DFT results

Calculations on Mn substituting for Ti in Ti2MoCu in P4/mmm (1 in 16) with r²SCAN+rVV10 yield a substitution energy of 0.55 eV. Calculations on Cd_In (next to 2 As and 2 Sb) in monoclinic Al3As4In3Sb2 in P2 (on 1 of 6 sublattice sites) with PET-MAD-S 1.6 (machine-learned potential) yield a substitution energy of 0.52 eV. Calculations on C_B in tetragonal Ta2CrB2 (tantalum chromium boride) in P4/mbm (on 1 of 12 sublattice sites) with SevenNet-l3i5 (machine-learned potential) yield a substitution energy of 1.51 eV. Calculations on Ga_Ge (site 2 of 2) in tetragonal BeGe2N4Zn in I-4 (on 1 of 10 sublattice sites) with MS-B86bl (remark: doubtful: it includes the strain energy of another functional's geometry) yield a substitution energy of 1.26 eV. With HSE, we obtain for Cl_O (6-fold site) in orthorhombic lanthanum cuprate (on 1 of 16 sublattice sites) (remark: doubtful: it includes the strain energy of another functional's geometry) a substitution energy of 2.36 eV. Calculations on Pt_Ni (site 2 of 2) in α-nickel molybdate (on 1 of 4 sublattice sites) with LDA (remark: doubtful: it includes the strain energy of another functional's geometry) yield a substitution energy of 2.49 eV. With PET-OMat-S+D3(BJ) (machine-learned potential), we obtain for S_P (next to 1 Al and 3 Ga) in monoclinic AlGa7N6P2 in Cm (on 1 of 4 sublattice sites) a substitution energy of -1.04 eV. With MACE-MPA-0 (machine-learned potential), we obtain for Sn substituting for Mg in Mg2In9Ga in P4/mmm (1 in 4) a substitution energy of 0.25 eV. With GGA-PBEsol, we obtain for P_O in delafossite silver aluminum oxide in R-3m (on 1 of 26 sublattice sites) a substitution energy of 6.72 eV. Calculations on a vanadium atom occupying a Mn lattice site in rhombohedral MnNa2O6Te in R3 (on 1 of 4 sublattice sites) with r²SCAN+rVV10 yield a substitution energy of -1.67 eV. With HSE, we obtain for Y_Sc in orthorhombic S2Sc2Se in Immm (on 1 of 18 sublattice sites) a substitution energy of -0.34 eV. Calculations on Hf_Ta in 1T-tantalum(IV) sulfide in P-3m1 (on 1 of 9 sublattice sites) with r²SCAN-L (remark: doubtful: it includes the strain energy of another functional's geometry) yield a substitution energy of -1.59 eV. With HSE, we obtain for Se_As in orthorhombic As2Ga3InP2 in Amm2 (on 1 of 8 sublattice sites) (remark: doubtful: it includes the strain energy of another functional's geometry) a substitution energy of 0.67 eV. Calculations on Te_Cl (site 3 of 4) in triclinic SrCl4 (strontium chloride) in P-1 (on 1 of 24 sublattice sites) with HSE (remark: doubtful: it includes the strain energy of another functional's geometry) yield a substitution energy of 0.37 eV. Calculations on Ga_Ge in orthorhombic germania in Pnma (on 1 of 8 sublattice sites) with vdW-DF2 (remark: doubtful: it includes the strain energy of another functional's geometry) yield a substitution energy of 0.74 eV. With GGA-PBEsol, we obtain for Sc_Cd in cadmium germanium phosphide chalcopyrite (on 1 of 8 sublattice sites) (remark: doubtful: it includes the strain energy of another functional's geometry) a substitution energy of -0.89 eV. Calculations on Cd_Sb (site 3 of 3) in hexagonal Sb2Te (on 1 of 24 sublattice sites) with HSE (remark: doubtful: it includes the strain energy of another functional's geometry) yield a substitution energy of 0.70 eV. With r²SCAN, we obtain for Pt_Ru in tetragonal BaLaRu2Ge2 (barium lanthanum ruthenium germanide) in P4mm (on 1 of 8 sublattice sites) a substitution energy of -0.73 eV. Calculations on W substituting for Ta (site 2 of 2) in Ta3Ti2VC6 in P-1 (1 in 6) with AM05 (remark: doubtful: it includes the strain energy of another functional's geometry) yield a substitution energy of 1.40 eV. Calculations on Au_Mg in tetragonal MgHg2Zn2Te5 (magnesium mercury zinc telluride) in I-4m2 (on 1 of 5 sublattice sites) with r²SCAN+SOC yield a substitution energy of 2.49 eV. With MACE-MPA-0 (machine-learned potential), we obtain for Ge_Sn in trigonal B2F2O3Sn in P31m (on 1 of 8 sublattice sites) (remark: doubtful: it includes the strain energy of another functional's geometry) a substitution energy of 0.63 eV. Calculations on La_Y in orthorhombic YNiGe (yttrium nickel germanide) in Pnma (on 1 of 8 sublattice sites) with AM05 (remark: doubtful: it includes the strain energy of another functional's geometry) yield a substitution energy of 0.73 eV. With r²SCAN, we obtain for I substituting for Cl (1-fold site) in K2NbCl6 in P4/mnc (1 in 24) a substitution energy of 1.11 eV. With r²SCAN, we obtain for Zn substituting for Cu in KNaCuAs in P21/m (1 in 8) a substitution energy of 0.53 eV.